With r²SCAN, we obtain for MgAu2Sn in P4/mmm a volume per atom of 19.2 Å³ per atom.

Calculations on Li2SnSTe2 in P3m1, trigonal with HSE yield an electronic DOS in a window of about ±0.2 eV centered on the Fermi energy of 0.319 states/eV per atom.

Calculations on Pd2PtIn3 in P-3m1, trigonal with r²SCAN (remark: doubtful: the k-mesh, or the interpolation on it, may be too coarse) yield a lattice parameter a of 4.613 Å and a lattice constant c of 5.722 Å.

Calculations on CsPdH3 in P6_3/mmc, hexagonal with GGA-PBEsol yield an arithmetic mean of the Voigt and Reuss shear moduli of 10.40 GPa, a Young's modulus E in the Hill approximation of 27.34 GPa, a stiffness matrix element C11 of 29.94 GPa, a stiffness matrix element C12 of 15.24 GPa, a stiffness matrix element C13 of 3.97 GPa and a stiffness matrix element C33 of 151.7 GPa.